{"formula": "TiMo2Al2", "sg": "P4/mbm", "case": "(100) surface, 10.1 Å film", "xc": "r²SCAN+SOC", "surface energy [J/m²]": 2.82}
{"formula": "Cr2AgS4", "sg": "#12", "case": "(001) slab, 5.3 Å thin film", "xc": "DFT-HSE06", "density of states within about 0.2 eV of the Fermi level [states/eV per atom]": 0.147, "spin polarisation near the Fermi level [%]": -49.27}
{"formula": "TaSn2", "sg": "#140", "case": "neutral Ta vacancy, Sn-rich case, periodic cell with 24 atoms", "xc": "r²SCAN+rVV10", "formation energy [eV]": 1.42}
{"formula": "rock-salt BaO", "sg": "Fm-3m", "case": "Si substituting for O, 12.5% Si", "xc": "DFT (LDA)", "net spin moment of the cell [μB]": 2, "largest spin moment on one atom [μB]": 0.458}
{"formula": "TaMoSi", "sg": "#62", "case": "(100) slab, 10.2 Å thin film", "xc": "DFT-PBEsol", "work function [eV]": 3.69}
{"formula": "La3Zn8In3", "sg": "#12", "xc": "DFT-HSE06", "density of states within about 0.4 eV of the Fermi level [states/eV per atom]": 0.413}
{"formula": "Y2Pt4CuGe3", "sg": "#115", "case": "neutral Pt vacancy (site 2 of 3), supercell of 30 atoms", "xc": "r²SCAN+SOC", "density of states within about 0.4 eV of the Fermi level [states/eV per atom]": 0.493}
{"formula": "MoPt12In3", "sg": "#123", "case": "neutral Pt vacancy (site 2 of 5), supercell of 32 atoms", "xc": "DFT-r2SCAN", "density of states within about 0.4 eV of the Fermi level [states/eV per atom]": 0.602}